First-principles data

rocksalt neptunium monotelluride(110) surface, 8.6 Å film
functional: DFT (r2SCAN)
WF: 3.09 eV

strontium metasilicate (SrSiO3) in Pna2_1, (010)-oriented surface, 5.6 Å film
functional: HSE12s
calculated band gap: 5.24 eV

Nb4Rh4As3P in Pm
functional: DFT-PBEsol
electronic density of states near the Fermi level (within about 0.4 eV): 0.665 states/eV per atom
Hill-averaged shear modulus GH: 81.11 GPa
Hill Young's modulus EH: 217.9 GPa
highest phonon frequency at q = 0 for the cell used in the calculation: 381.1 cm⁻¹
ΔH_mix relative to NbRhP (Pnma) and NbRhAs (Pnma): 1.353 meV per atom
Poisson's ratio from the Hill-averaged bulk and shear moduli: 0.343

Sc2Pt2Ga, (100) film, about 8 Å thick (on the ordered crystal's own axes)
functional: hybrid DFT (HSE06)
calculated band gap: 0.00 eV

V2Au3 in P4/nmm
functional: hybrid DFT (HSE06)
remark: doubtful: the cells may be in different spin or electronic states, so their differences needn't come from the stated change
electronic density of states near the Fermi level (within about 0.2 eV): 0.409 states/eV per atom
degree of spin polarisation around EF: 14.66 %

TaRh2Ga(110) surface in P4/mmm, 6.1 Å film
functional: hybrid DFT (HSE06)
calculated band gap: 0.00 eV

Li3Tl2Br5 in C2/m, V_Br^{0} (site 3 of 3), 30-atom cell, from the pure elements
functional: DFT (LDA)
remark: doubtful: it includes the strain energy of another functional's geometry
formation energy: 3.63 eV

L12-ordered Fe3Pt, Cr_Fe, 1 in 24
functional: PET-OMat-S (machine-learned potential)
substitutional energy: 0.06 eV

Mg4In3(0001) surface in P6_3/m, 13.2 Å film
functional: hybrid DFT (HSE06)
calculated band gap: 0.00 eV

MgAg2GeO4 in I-4
functional: DFT (LDA)
V/N: 13.2 A^3/atom

MnFeCoNi in P3m1
functional: DFT-PBEsol
bulk modulus B: 264 GPa

KGdS2(11-20) surface in R-3m, 6.1 Å film
functional: DFT-PBEsol
maximum site-projected spin moment: 6.924 μB

Mg4IrZn in I4/m, Ag_Ir, 1 in 10
functional: DFT (r2SCAN)
electronic density of states near the Fermi level (within about 0.4 eV): 0.394 states/eV per atom

Hf5Te4(110) surface in I4/m, 7.5 Å film
functional: PET-MAD-S 1.6 (machine-learned potential)
specific surface energy: 0.56 J m-2

copper(I) dicyanamide (CuC2N3) in Cmcm, Pt_Cu, 1 in 6
functional: DFT (LDA)
remark: doubtful
net magnetic moment of the simulation cell (spin only): 0.364 μB
maximum site-projected spin moment: 0.114 μB

TiAuCuIn(110) surface in F-43m, 4.5 Å film
functional: DFT-PBEsol
specific surface energy: 1.21 J m-2

Pb3Sn2S2Te3 in Cm
functional: PET-OMAD-S (machine-learned potential)
remark: without LO-TO splitting
highest-frequency Γ mode without LO–TO splitting: 212 cm⁻¹

CoTaNbSe6 in Cm
functional: DFT (LDA)
remark: doubtful: it includes the strain energy of another functional's geometry
ΔH_mix relative to CoTa2Se6 (C2/m) and CoNb2Se6 (C2/m): -0.117 meV per atom

Zr3TiN4 in I4/mmm, Hf_Zr (site 1 of 2), 8.33% Hf
functional: PBEsol+DMFT
highest long-lived on-site d-electron moment in the paramagnetic (PM) phase: 0.162 μB
largest instantaneous d-electron local moment: 1.449 μB

Hf3NbC4 in Cmmm
functional: hybrid DFT (HSE06)
electronic density of states near the Fermi level (within about 0.4 eV): 0.175 states/eV per atom

ScHfZr6 in Amm2, Zr_Sc^{0}, 32-atom cell, from the pure elements
functional: DFT (r2SCAN)
formation energy: 0.10 eV

MgTiAuAg in F-43m, (110) surface, 4.6 Å film
functional: hybrid DFT (HSE06)
WF: 4.14 eV

Sc7Cl12 in R-3
functional: hybrid DFT (HSE06)
electronic density of states near the Fermi level (within about 0.4 eV): 0.499 states/eV per atom

Ca3CoMnO6 in R-3c, V_O^{0}, 44-atom cell, from the pure elements
functional: DFT (r2SCAN)
remark: doubtful: the cells may differ in a second way, such as a distortion that only some of them made, so their differences needn't come from the stated change
formation energy: 2.55 eV